ZnSnS3 [R-3]; HSE; mean electron effective mass: 0.21 electron masses
tetragonal ordered AcSc2O4I0.5Br0.5 [I4/mmm]; r²SCAN; mean electron effective mass: 0.83 electron masses
tetragonal BiY4SbS4 [P4/mmm]; GGA-PBEsol; formation energy: -1.36 eV per atom
rhombohedral NbTiC [R3m]; r²SCAN; formation energy: -0.66 eV per atom
LaCu2Ga [R-3m]; GGA-PBEsol; volume: 19.0 Å³ per atom
rhombohedral ordered Mg0.2Hg0.8S0.6Se0.4 [R3m]; MACE-MPA-0 (machine-learned potential); formation energy: -0.41 eV per atom
tetragonal W5Ta4Cu [P4/mmm]; GGA-PBEsol; formation energy: 0.04 eV per atom
monoclinic Ti2BaO5 [C2/m]; r²SCAN; mean electron effective mass: 0.91 electron masses
CsCl-type RhIn [Pm-3m], -0.5% biaxial strain in the (110) plane; GGA-PBEsol; density of states within about 0.2 eV of the Fermi level: 0.601 states/eV per atom; mean Fermi velocity: 3.820 10⁵ m/s; energy relative to the unstrained cell: 0.674 meV/atom; mean in-plane stress, positive in tension: -1.263 GPa
tetragonal NiCo5Cr2 [I4/mmm]; r²SCAN; net magnetic moment: 1.70 μB per atom
trigonal ZnMnS2 [P3m1], antiferromagnetic order between adjacent (0001) planes; r²SCAN; net magnetic moment: 0.00 μB per atom
tetragonal ZnBeGe2N4 [I-4]; HSE; volume: 10.2 Å³ per atom
CaCdPH [P63mc]; AK13; computed smallest direct gap: 2.691 eV
monoclinic ordered Hf0.5Ti0.5S0.5Se1.5 [Pm], under +4.5% shear between [010] and [100]; HSE06+D3(BJ); computed band gap: 0.49 eV
orthorhombic CdB2O4 [Cccm]; HSE; onset of strong absorption (10 per μm): 6.387 eV; reflectance at 589 nm: 7.009 %; refractive index at 589 nm: 1.720; extinction coefficient at 589 nm: 0.000; refractive index at 193 nm: 1.917; extinction coefficient at 193 nm: 0.155
monoclinic MoTi2HfC2N2 [C2], ordered variant in C2; PET-OMat-S (machine-learned potential); formation energy: -1.08 eV per atom
cubic PtIrBa2O6 [Fm-3m]; LDA (remark: doubtful: it includes the strain energy of another functional's geometry); formation energy: -1.75 eV per atom
cubic NiZr3 [Pm-3n]; MACE-MPA-0 (machine-learned potential); longitudinal speed of sound in a polycrystal: 4.122 km/s; transverse speed of sound in a polycrystal: 1.494 km/s; elastic Debye temperature: 187.7 K
tetragonal CuTl2Cl2Br2 [I4/mmm], ε_biax = +1% in the (110) plane; r²SCAN; strain normal to the (110) plane: -0.530 %
Sr4Ga3Si [Pmm2]; PET-MAD-S 1.6 (machine-learned potential); formation energy: -0.53 eV per atom
orthorhombic TaP [Cmcm], ε_biax = +2% in the (001) plane; r²SCAN; density of states within about 0.2 eV of the Fermi level: 0.365 states/eV per atom; mean Fermi velocity: 5.515 10⁵ m/s; energy relative to the unstrained cell: 6.036 meV/atom; mean in-plane stress, positive in tension: 3.556 GPa
monoclinic C6H21GaN3P [Cc]; rVV10 (remark: doubtful); hole mass (harmonic mean over directions): 5.276 m_e
monoclinic GeBiSbSe4 [Pm], ordered, space group Pm, 67% unlike pairs; HSE; computed band gap: 0.40 eV
triclinic C20H16Br4FeS8Se8 [P-1], ε_biax = -2.4% in the (010) plane; r²SCAN; net magnetic moment: 0.08 μB per atom